crystal & space group & system & theory & Young's modulus (at small strain) [GPa] \\
\hline
NbC & Fm-3m & in tension along [111], other stresses relaxed & r²SCAN & 454 \\
Si2N2O & Cmc2_1 & sinoite structure, axes c < b < a, uniaxial tension along [100], other stresses relaxed & r²SCAN & 295 \\
CuZn & Pm-3m & stretched along [111], otherwise unconstrained & r²SCAN & 263 \\